{"formula": "amorphous ternary oxide containing gallium and zinc in a mole ratio of 2 to 1", "case": "Ga atom (bonded to 4 O at 1.83 to 1.87 Å) (the lower in coupling of 2 such), defect-free, quenched sample 5", "xc": "LAK on r2SCAN geometries", "remark": "such values missed their lab check; a learned potential made the glass", "⁷¹Ga quadrupole coupling C_Q (eQV_zz/h) [MHz]": -12.8}
{"formula": "amorphous ternary oxide containing gallium and zinc in a mole ratio of 5 to 1", "case": "Ga atom (bonded to 4 O; 3.15 Å from the defect) at an O vacancy holding one H (charge +1; as H on metal; the missing O was bonded to 3 Ga; nearest metals Ga at 1.6 Å, Ga at 1.9 Å, Ga at 2.3 Å, Ga at 3.2 Å and Ga at 3.6 Å)", "xc": "r2SCAN", "remark": "such values missed their lab check; a learned potential made the glass; includes a lasting rearrangement of the glass", "⁷¹Ga quadrupole coupling C_Q (eQV_zz/h) [MHz]": -14.4, "quadrupolar asymmetry parameter ηQ": 0.73}
{"formula": "amorphous ternary oxide containing indium and gallium in a mole ratio of 1 to 5", "case": "Ga atom (bonded to 4 O; 3.49 Å from the defect) at an O vacancy holding one H (charge +1; as H on metal; the missing O was bonded to 3 Ga; nearest metals Ga at 2.0 Å, Ga at 2.1 Å, Ga at 2.2 Å, In at 3.5 Å and In at 3.7 Å)", "xc": "r2SCAN", "remark": "such values missed their lab check; a learned potential made the glass", "⁷¹Ga quadrupole coupling C_Q (eQV_zz/h) [MHz]": 22.1, "quadrupolar asymmetry parameter ηQ": 0.57}
{"formula": "amorphous Ga2O3", "case": "Ga atom (bonded to 4 O at 1.80 to 1.89 Å) (the lower in coupling of 2 such), defect-free, quenched sample 7", "xc": "LAK on r2SCAN geometries", "remark": "such values missed their lab check; a learned potential made the glass", "⁷¹Ga quadrupole coupling C_Q (eQV_zz/h) [MHz]": -17.2}
{"formula": "amorphous In-Ga-Zn oxide (In:Ga:Zn = 3:2:1)", "case": "Ga atom (bonded to 4 O; 2.51 Å from the defect) at an O vacancy (charge +2; the missing O was bonded to 1 In, 1 Ga and 1 Zn; nearest metals In at 2.2 Å, Ga at 2.5 Å, Zn at 2.7 Å, Zn at 2.7 Å and In at 3.5 Å)", "xc": "LAK on r2SCAN geometries", "remark": "such values missed their lab check; a learned potential made the glass", "⁷¹Ga quadrupole coupling C_Q (eQV_zz/h) [MHz]": 27.5}
{"formula": "amorphous 5:1:6 indium-gallium-zinc oxide", "case": "Ga atom (with a share of the trapped electrons; neighbours O at 1.87, 1.93 and 2.10 Å; H at 1.82 Å; nearest metal In at 2.77 Å; 1.59 Å from the defect) at an O vacancy holding one H (charge -1; as H on metal; the missing O was bonded to 2 In and 1 Ga; nearest metals Ga at 1.6 Å, In at 1.7 Å, In at 2.4 Å, Zn at 3.3 Å and Zn at 3.7 Å)", "xc": "LAK on r2SCAN geometries", "remark": "such values missed their lab check; a learned potential made the glass; it may ionize in a larger cell; metals trap two of the electrons, and in HSE06 such forms are almost never as stable as charge +1", "⁷¹Ga quadrupole coupling C_Q (eQV_zz/h) [MHz]": -12.3, "quadrupolar asymmetry parameter ηQ": 0.49}
{"formula": "amorphous ternary oxide containing indium and gallium in a mole ratio of 1 to 2", "case": "Ga atom (bonded to 4 O; 3.78 Å from the defect) at interstitial H (charge -1; as a hydroxyl; nearest metals Ga at 2.5 Å, Ga at 2.6 Å, In at 2.9 Å, In at 3.1 Å and Ga at 3.3 Å)", "xc": "LAK on r2SCAN geometries", "remark": "such values missed their lab check; a learned potential made the glass; it may ionize in a larger cell; metals trap two of the electrons, and in HSE06 such forms are almost never as stable as charge +1", "⁷¹Ga quadrupole coupling C_Q (eQV_zz/h) [MHz]": -19.8}
{"formula": "amorphous 1:4:1 indium-gallium-zinc oxide", "case": "Ga atom (bonded to 5 O at 1.86 to 2.09 Å), defect-free, quenched sample 7", "xc": "LAK on r2SCAN geometries", "remark": "such values missed their lab check; a learned potential made the glass", "⁷¹Ga quadrupole coupling C_Q (eQV_zz/h) [MHz]": -10.0}
{"formula": "amorphous ternary oxide containing indium and gallium in a mole ratio of 2 to 1", "case": "Ga atom (bonded to 4 O; 3.61 Å from the defect) (the lower in coupling of 2 such) at an O vacancy holding two H (charge +2; as one H on metal and a hydroxyl; the missing O was bonded to 4 In; nearest metals In at 2.1 Å, In at 2.2 Å, In at 2.5 Å, In at 2.6 Å and Ga at 3.6 Å)", "xc": "LAK on r2SCAN geometries", "remark": "such values missed their lab check; a learned potential made the glass", "⁷¹Ga quadrupole coupling C_Q (eQV_zz/h) [MHz]": 22.2}
{"formula": "amorphous 2:1:3 indium-gallium-zinc oxide", "case": "Ga atom (bonded to 4 O; 3.79 Å from the defect) at interstitial H (charge -1; as H on metal; nearest metals In at 1.9 Å, In at 2.0 Å, In at 3.0 Å, Zn at 3.5 Å and Zn at 3.6 Å)", "xc": "r2SCAN", "remark": "such values missed their lab check; a learned potential made the glass; usually not the lowest form at this charge; includes a lasting rearrangement of the glass", "⁷¹Ga quadrupole coupling C_Q (eQV_zz/h) [MHz]": 11.5, "quadrupolar asymmetry parameter ηQ": 0.46}
{"formula": "amorphous Ga-Zn oxide (Ga:Zn = 1:1)", "case": "Ga atom (bonded to 4 O; 3.36 Å from the defect) at an O vacancy holding one H (charge +1; as H on metal; the missing O was bonded to 2 Ga and 1 Zn; nearest metals Ga at 1.8 Å, Zn at 2.1 Å, Ga at 2.8 Å, Zn at 2.9 Å and Ga at 3.2 Å)", "xc": "r2SCAN", "remark": "such values missed their lab check; a learned potential made the glass", "⁷¹Ga quadrupole coupling C_Q (eQV_zz/h) [MHz]": -17.7, "quadrupolar asymmetry parameter ηQ": 0.62}
{"formula": "amorphous 1:1:2 indium-gallium-zinc oxide", "case": "Ga atom (bonded to 4 O; 3.00 Å from the defect) at an O vacancy (charge +2; the missing O was bonded to 2 In, 1 Ga and 1 Zn; nearest metals In at 2.3 Å, Zn at 2.5 Å, Ga at 2.8 Å, In at 2.8 Å and Ga at 3.0 Å)", "xc": "r2SCAN", "remark": "such values missed their lab check; a learned potential made the glass", "⁷¹Ga quadrupole coupling C_Q (eQV_zz/h) [MHz]": 13.1, "quadrupolar asymmetry parameter ηQ": 0.75}
{"formula": "amorphous 1:3:6 indium-gallium-zinc oxide", "case": "Ga atom (bonded to 4 O; 3.42 Å from the defect) at an O vacancy holding one H (charge -1; as H on metal; the missing O was bonded to 2 Ga and 2 Zn; nearest metals Zn at 1.8 Å, Zn at 2.2 Å, Ga at 2.7 Å, Ga at 3.1 Å and Ga at 3.4 Å)", "xc": "HSE06 on r2SCAN geometries", "remark": "such values missed their lab check; a learned potential made the glass; it may ionize in a larger cell; metals trap two of the electrons, and in HSE06 such forms are almost never as stable as charge +1", "⁷¹Ga quadrupole coupling C_Q (eQV_zz/h) [MHz]": -14.8}
{"formula": "amorphous In-Ga-Zn oxide (In:Ga:Zn = 2:1:1)", "case": "Ga atom (bonded to 4 O; to 5 O without the defect; 2.88 Å from the defect) at interstitial H (charge +1; as a hydroxyl; nearest metals Zn at 2.5 Å, In at 2.6 Å, Zn at 2.7 Å, Ga at 2.9 Å and Zn at 2.9 Å)", "xc": "r2SCAN", "remark": "such values missed their lab check; a learned potential made the glass; includes a lasting rearrangement of the glass", "⁷¹Ga quadrupole coupling C_Q (eQV_zz/h) [MHz]": -30.0, "quadrupolar asymmetry parameter ηQ": 0.36}
{"formula": "amorphous 2:3:1 indium-gallium-zinc oxide", "case": "Ga atom (neighbours O at 1.86, 1.91, 1.94 and 2.26 Å; H at 1.68 Å; nearest metal Zn at 3.02 Å; 1.68 Å from the defect) at an O vacancy with one H 5.5 Å away (charge +1; as H on metal; the missing O was bonded to 1 In and 2 Ga; the metals nearest to the vacant site are Ga at 1.8 Å, Ga at 2.1 Å, In at 2.3 Å, Ga at 2.8 Å and Ga at 3.3 Å)", "xc": "LAK on r2SCAN geometries", "remark": "such values missed their lab check; a learned potential made the glass", "⁷¹Ga quadrupole coupling C_Q (eQV_zz/h) [MHz]": -24.4, "quadrupolar asymmetry parameter ηQ": 0.51}
{"formula": "amorphous In-Ga-Zn oxide (In:Ga:Zn = 1:3:2)", "case": "Ga atom (bonded to 5 O; 3.57 Å from the defect) at an O vacancy (charge +2; the missing O was bonded to 3 Ga and 1 Zn; nearest metals Ga at 2.1 Å, Ga at 2.3 Å, Ga at 2.3 Å, Zn at 2.4 Å and Ga at 3.0 Å)", "xc": "HSE06 on r2SCAN geometries", "remark": "such values missed their lab check; a learned potential made the glass", "⁷¹Ga quadrupole coupling C_Q (eQV_zz/h) [MHz]": -5.5}
{"formula": "amorphous 5:1:3 indium-gallium-zinc oxide", "case": "Ga atom (bonded to 4 O; 3.32 Å from the defect) at interstitial H (charge -1; as H on metal; nearest metals Zn at 1.7 Å, In at 1.9 Å, In at 2.7 Å, In at 3.3 Å and Ga at 3.3 Å)", "xc": "LAK on r2SCAN geometries", "remark": "such values missed their lab check; a learned potential made the glass; usually not the lowest form at this charge", "⁷¹Ga quadrupole coupling C_Q (eQV_zz/h) [MHz]": -13.8}
{"formula": "amorphous In-Ga-Zn oxide (In:Ga:Zn = 1:2:1)", "case": "Ga atom (bonded to 5 O at 1.86 to 1.98 Å), defect-free, quenched sample 8", "xc": "LAK on r2SCAN geometries", "remark": "such values missed their lab check; a learned potential made the glass", "⁷¹Ga quadrupole coupling C_Q (eQV_zz/h) [MHz]": 11.7}
{"formula": "amorphous 4:2:3 indium-gallium-zinc oxide", "case": "Ga atom (bonded to 4 O; 3.43 Å from the defect) at an O vacancy (charge +2; the missing O was bonded to 1 In, 1 Ga and 1 Zn; nearest metals In at 2.3 Å, Zn at 2.7 Å, Zn at 2.7 Å, Ga at 3.2 Å and Ga at 3.4 Å)", "xc": "r2SCAN", "remark": "such values missed their lab check; a learned potential made the glass; includes a lasting rearrangement of the glass", "⁷¹Ga quadrupole coupling C_Q (eQV_zz/h) [MHz]": 19.4, "quadrupolar asymmetry parameter ηQ": 0.72}